{"compound": "aqueous-phase Si–O bond scission in the SiO2 model cluster Si(OSiH3)2F-OSiH3 by H2O with the assistance of H2PO4⁻", "system": "extra explicit waters: 3, etchant: 1 M, mechanism: associative", "method": "ωB97M-V/SMD//B3LYP-D4", "remark": "this method missed its lab check; the change with temperature is unreliable", "activation free energy at 80 °C (largest rise from the reactants or any earlier minimum) [kJ mol⁻¹]": 63.7, "log10(k_Eyring/s⁻¹) per bond at 80 °C with 1 mol/L etchant": 3.4, "activation free energy at 160 °C (largest rise from the reactants or any earlier minimum) [kJ mol⁻¹]": 80.1, "log10(k_Eyring/s⁻¹) per bond at 160 °C with 1 mol/L etchant": 3.3}
{"compound": "amorphous AlN network", "system": "reaction Al-N + HF → Al-F + H-N of one molecule with one Al-N bond, at one 1.86 Å bond picked for a low product, with the attacked Al bonded to 4 N, and the leaving N to 4 Al at angles of 94°, 101° and 139° to the bond, in the product", "method": "r2SCAN+rVV10", "remark": "a learned potential made the glass; other bonds change too; the molecule falls apart with no barrier; the attacked bond doesn't fully break", "atoms-in-molecules (AIM) charge on the Al undergoing attack [e]": 2.44, "Bader charge q(N) of the leaving atom [e]": -2.00, "QTAIM charge of the molecule's F atom [e]": -0.94, "partial charge (Bader) on the transferred H [e]": 0.36}
{"compound": "hexagonal Al3Ir", "space_group": "P6_3/mmc, No. 194", "system": "r2SCAN-optimized geometry", "method": "HSE06 + Boltzmann transport with a constant mean free path", "remark": "the same calculation in r2SCAN missed its lab check", "single-band carrier concentration at 295 K from the absolute value of the mean RH [×10²² cm⁻³]": 3.88, "μH/λ at 295 K (mean free path λ in nm) [cm²/(V s)]": 0.559}
{"compound": "Si0.5Ge0.5(100)-(2×1) slab with every dimer atom bonded to a single H", "system": "etch step H2O2(g) → H2O (near the surface, with no covalent bond to it) + O (on its neighbour Ge and the site's own Si), with the surface's Ge-Si parted (the first reaction of H2O2 near the Si-Ge dimer bond of (*Ge)2(*GeH)SiH), four-coordinate silicon site, initial bond distances 1.49 Å to hydrogen and 2.38, 2.39 and 2.44 Å to germanium, 1.22 nm² cell", "method": "HSE06-D3(BJ)//r2SCAN+rVV10 with a ωB97M-V cluster correction", "remark": "not checked against measurements; one random arrangement of the alloy", "adsorption energy before reaction (negative if bound) [eV]": -0.23, "ΔE_rxn (separated reactants → product) [eV]": -4.30}
{"compound": "gas-phase EI fragmentation ZrCl(OH)2 + e⁻ → [Zr(OH)2]⁺ + Cl + 2e⁻", "method": "r2SCAN-D4//ωB97X-D3(BJ)", "remark": "not checked against measurements", "reaction threshold energy from thermochemistry at 0 K [eV]": 11.57}
{"compound": "loss of Cl⁻ from gaseous SiFClI2⁻ to give SiFI2", "method": "ωB97M-V//ωB97X-D3(BJ)", "remark": "not checked against measurements", "ΔE of dissociation at 0 K [eV]": 2.46}
{"compound": "free-standing (101) slab of polar orthorhombic (Pca21) HfO2 with 8 cation layers", "system": "c as the polar axis, uptake of 3 HF per surface in a 36 Å² cell", "method": "r2SCAN+rVV10", "remark": "not checked against measurements; it may have no barrier to the lower form; only metastable", "relative change in interlayer spacing from the bulk value for cation layers 7 and 8 (layer 1 at the positive face of the polarisation) [%]": 5.7}
{"compound": "α-cristobalite SiO2(101) slab bearing 4.9 single silanols (≡Si-OH) per square nanometer of surface", "system": "band of the antisymmetric deformation of CH3 bonded to C (mixed with the scissor of CH2 bonded to two C; 2 modes per cell) at the reacting site after the step O-H* + Si(nPr)Cl3 → O-Si(nPr)Cl2* + HCl, computational cell 1.6 nm² in area", "method": "r2SCAN+rVV10", "remark": "such values missed their lab check in r2SCAN+rVV10; the product may have lower forms", "intensity-weighted mean harmonic frequency [cm^-1]": 1492, "harmonic wavenumber ν̃ of the deuterated analogue (D instead of H) [cm^-1]": 1084}
{"compound": "amorphous WO3 with 4.1 OH per nm² (a model of tungsten's native oxide)", "system": "reaction [C2H3O2]* + MoO2Cl2 → Cl* + [C2H3O2]MoO2Cl at a full inhibitor layer of acetic acid (bound by AcOH + OH* → C2H3O2* + H2O; 3.4 per nm²), less one molecule per cell,, 1.46 nm² cell", "method": "ωB97M-V//r2SCAN+rVV10", "remark": "not checked against measurements; from a constrained structure, not a true saddle; one patch of a glass that a learned potential made", "transition-state energy relative to the separated reactants [eV]": 1.16, "surface reaction barrier starting from the adsorbed state [eV]": 2.00}
{"compound": "cubic CoAl", "space_group": "Pm-3m, No. 221", "system": "freestanding 0.93-nm-diameter nanowire oriented along the [110] direction, Al12Co12 per period, 24 atoms in total", "method": "RPBE on rescaled PBEsol geometries", "remark": "this method missed its lab check on elements' work functions", "work function [eV]": 4.13}
{"compound": "corundum (Al2O3)", "system": "gallium substituting for aluminum, charge -1, spin 1/2, about C3 symmetry, nucleus: Ga with 6 O at 2.00 to 2.26 Å, part of the defect and with the most spin", "method": "r2SCAN on HSE06 geometries", "remark": "this charge is never the stable one", "CQ(⁶⁹Ga) [MHz]": 19.7, "Voronoi atomic spin population ρ [electrons]": 0.434}
{"compound": "gas-phase dissociation InMe2(CF3)⁺ → InMe(CF3)⁺ + CH3", "method": "ωB97M-V//ωB97X-D3(BJ)", "remark": "not checked against measurements", "ΔE of dissociation at 0 K [eV]": 1.00}
{"compound": "model 2 of the a-SiO2/a-InGaZnO4 interface with a nearby O vacancy and added S", "system": "0.5 Å from interface 1 on the amorphous InGaZnO4 side", "method": "HISS", "remark": "one site in one model; includes a wider rearrangement of the stack; an unsure charge correction; the same calculation in HSE06 missed its lab check", "(+3/+2) charge transition level above the a-InGaZnO4 VBM [eV]": 1.40}
{"compound": "Ag solutes at the symmetric Σ7 (21-30)[0001] tilt boundary in hcp Ru", "system": "solute concentration per unit boundary area: 1.64 nm⁻²", "method": "PBEsol", "remark": "the same calculation in r2SCAN missed its lab check", "min. E_seg, E(most stable segregation site) − E(most stable site in bulk Ru) [eV]": -1.45}
{"compound": "H interstitial in amorphous In-Ga-O (In:Ga = 1:1)", "method": "HSE06 (relaxed in HSE06)", "remark": "a learned potential made the glass; not checked against measurements; the RPA puts such levels lower in energy", "RMS deviation of the transition level E(+1/-1) from its site average (only the hydride considered at q = -1) [eV]": 0.15}
{"compound": "bare Si(001)(2×1) in a four-dimer periodic model", "system": "neutral Sn atom on Si's site, slab model with a 1.18 nm² lateral cell", "method": "HSE06-D3(BJ)//r2SCAN+rVV10", "remark": "r2SCAN+rVV10 missed its lab check", "segregation energy from layer 9 to the surface layer, negative if favorable [eV]": -0.91, "segregation energy from the ninth to the second atomic layer, negative if favourable [eV]": -0.25, "segregation energy to the 3rd atomic layer from the 9th, between the dimer rows (negative = energetically favored) [eV]": -0.31, "segregation energy from layer 9 to layer 3 (beneath a dimer row), negative if favorable [eV]": 0.03, "segregation energy to the 4th atomic layer from the 9th, between the dimer rows (negative = energetically favored) [eV]": -0.23, "segregation energy from layer 9 to layer 4 (beneath a dimer row), negative if favorable [eV]": 0.17}
{"compound": "gas-phase dissociative ionization e⁻ + Hf(NH2)3(NMe2) → Hf(NH2)2(NMe2) + NH2⁺ + 2 e⁻", "method": "ωB97M-V//ωB97X-D3(BJ)", "remark": "not checked against measurements", "reaction threshold energy from thermochemistry at 0 K [eV]": 15.73}
{"compound": "diamond-cubic Ge", "space_group": "Fd-3m, No. 227", "system": "substitutional rhodium atom, charge state -1, free-carrier scattering neglected, defect concentration 1 × 10²⁰ cm⁻³", "method": "PBEsol (partly with r2SCAN force constants) + T-matrix and Boltzmann transport", "remark": "the same calculation in r2SCAN missed its lab check on dopants that give free carriers; rough, as its electronic state depends on the k-points; the host's gap nearly or wholly closes in this functional; the force constants are rough; sensitive to a small gap between the defect's levels", "phonon thermal conductivity at 300 K with the defect's mass mismatch but unchanged force constants [W/m-K]": 47.2, "κL (300 K, defect IFC perturbation only) [W/m-K]": 17.9}
{"compound": "amorphous InGaZnO4 cooled from the melt at 3 K/ps", "system": "O atom (bonded to 1 In and 2 Ga; 2.08 Å from the defect) at interstitial H (charge -1; as a hydroxyl; nearest metals Ga at 2.4 Å, In at 2.7 Å, Ga at 2.7 Å, In at 2.9 Å and Ga at 3.2 Å)", "method": "LAK on r2SCAN geometries", "remark": "such values missed their lab check; a learned potential made the glass; it may ionize in a larger cell; metals trap two of the electrons, and in HSE06 such forms are almost never as stable as charge +1", "¹⁷O NMR quadrupolar coupling parameter C_Q [MHz]": 4.38}
{"compound": "aqueous cleavage of the Si-N bond of SiF2-NH in the ring SiF2NH(SiH2NH)2 (a cluster model of silicon nitride) by HF with H3O⁺", "system": "associative reaction path, 1 M etchant as a preformed complex, 3 added explicit waters", "method": "B3LYP-D4/C-PCM", "remark": "this method missed its lab check; rough, as its top isn't a saddle; ωB97M-V's Si-N barriers are far below those from measured etch rates", "free energy difference at 25 °C between the two points that fix the ωB97M-V barrier (upper minus lower) [kJ mol⁻¹]": 24.2}
{"compound": "amorphous Al2SiO5 network", "system": "one H2O molecule, at the minimum-energy site of one simulation cell, centre 1.87 Å from the closest atom of the guest-free glass, closest contact H···O = 1.39 Å", "method": "r2SCAN+rVV10", "remark": "not checked against measurements; a learned potential made the glass; for the intact gas, which may also react with the glass", "E_sol (vs. free gas, < 0 if bound) [eV]": -1.49, "zero-point energy correction to the solution energy [eV]": 0.12}
{"compound": "gaseous Te(NH2)(NEtMe)", "system": "name: amido(ethylmethylamido)tellurium", "method": "CCSD(T)//ωB97X-D3(BJ)", "remark": "not checked against measurements; the ion is at best metastable", "adiabatic ionization potential [eV]": 7.18}
{"compound": "β-Ga2O3", "system": "interstitial gallium, charge-state-specific ground-state geometry", "method": "HSE06", "remark": "not checked against measurements", "ΔV_rel (q = +3, EF = EV) [Å^3]": 16.8, "relaxation volume for q = +3, EF at the CBM [Å^3]": 39.1, "strain derivative of the defect formation energy, dE_f/dε, for biaxial tension in the (001) plane, q = +3, EF at the VBM [meV/%]": -240, "strain derivative of the defect formation energy under uniaxial tension along [100], charge state +3, Fermi level at the VBM [meV/%]": -78}
{"compound": "gaseous RuH2(CO)3", "system": "name: tricarbonyldihydridoruthenium", "method": "ωB97M-V//ωB97X-D3(BJ)", "r.m.s. radius of the attached electron's orbital in the geometry-optimised anion [Å]": 2.1}
{"compound": "a free-standing (001) film of 6 cation layers cut from antipolar orthorhombic (Pbca) Hf0.5Zr0.5O2", "system": "indexed on a 10.0 × 5.2 × 5.1 Å cell, Hf and Zr in alternate planes, at -3% biaxial strain, bare", "method": "one-shot HSE06 on r2SCAN+rVV10 orbitals and geometries", "remark": "not checked against measurements", "surface energy γ (mean of both faces, relative to the equally strained crystal) [J/m2]": 1.75, "energy with respect to strain-free monoclinic bulk (P21/c) [meV per cation]": 598.4, "excess energy of the equally strained parent bulk over the zero-strain bulk monoclinic polymorph (P21/c) [meV per cation]": 149.1}
{"compound": "[1-10] Σ3 asymmetric tilt GB of face-centered cubic Al, boundary plane (33-1)/(1 1 13)", "method": "r2SCAN + Landauer transport", "remark": "this method missed its lab check; a lower structure may exist", "RA product [fΩ m²]": 0.237, "⟨R⟩ for electrons impinging from the (33-1) grain [%]": 22.9, "⟨R⟩ for electrons impinging from the (1 1 13) grain [%]": 27.3, "Landauer–Büttiker conductance per unit area [×10¹⁵ S/m²]": 1.061}
{"compound": "an isolated pair of neutral H and Br atoms", "system": "lowest electronic state found, head-on collision, by centre-of-mass energy", "method": "scalar-relativistic LDA", "remark": "not checked against measurements", "minimum approach distance at an energy of 1 eV [Å]": 0.985, "minimum approach distance at an energy of 3 eV [Å]": 0.938, "minimum approach distance at an energy of 10 eV [Å]": 0.830, "minimum approach distance at an energy of 30 eV [Å]": 0.675, "minimum approach distance at an energy of 100 eV [Å]": 0.4671, "minimum approach distance at an energy of 300 eV [Å]": 0.2979}
{"compound": "otherwise H-covered Ge(001)-2×1", "system": "reaction SiH2Cl2(g) → SiH2Cl* + Cl* (dissociative adsorption; SiH2Cl goes to the Ge atom and Cl to the Sn atom) at the two atoms of one dimer (bare Ge and bare Sn), 2.56 nm² cell", "method": "r2SCAN+rVV10", "remark": "not checked against measurements", "adsorption energy before reaction (negative if bound) [eV]": -0.44, "reaction energy ΔE, separated reactants → product [eV]": -1.44}
{"compound": "amorphous SiN:H network in which H makes up 20% of the atoms (Si44N62H26 cell)", "system": "reaction Si-N + H2O → Si-OH + H-N of one molecule with one Si-N bond, at one 1.79 Å bond picked for a low transition state and for a low product, with the attacked Si bonded to 1 H and 3 N, and the leaving N to 1 H and 2 Si at angles of 109° and 136° to the bond", "method": "rev-vdW-DF2 on r2SCAN+rVV10 geometries", "remark": "barely checked against measurements; the glass is a bond-switching model; probably about 0.2 eV too low, to judge by coupled cluster on molecules; includes a lasting rearrangement of the glass", "ETS (vs. free gas + empty glass) [eV]": 0.08}
{"compound": "gaseous GaCl2(OSiMe3)", "system": "name: dichloro(trimethylsiloxo)gallium", "method": "PBE0-D3(BJ)//ωB97X-D3(BJ)", "remark": "not checked against measurements", "vertical ionization potential [eV]": 10.03, "adiabatic ionization potential [eV]": 9.16, "vertical electron affinity [eV]": 0.28, "AEA [eV]": 1.67, "anion vertical electron detachment energy (VEDE) [eV]": 3.18}
{"compound": "zinc blende Al0.75Sc0.25N doped with 4.17% Lu on the cation sites", "system": "cell and ions relaxed to zero stress, single Al34Sc12Lu2N48 SQS cell", "method": "PBEsol", "remark": "not checked against measurements", "unit-cell dimension a [Å]": 4.523}
{"compound": "Ge–Hg pair (neutral atoms, isolated)", "system": "energy: CM frame, scattering: classical, potential: repulsive part, state: lowest found", "method": "scalar-relativistic Hartree-Fock", "remark": "not checked against measurements", "diffusion cross section at 100 eV [Å²]": 4.88, "diffusion cross section at 300 eV [Å²]": 3.18, "diffusion cross section at 1000 eV [Å²]": 1.79, "diffusion cross section at 3000 eV [Å²]": 0.988}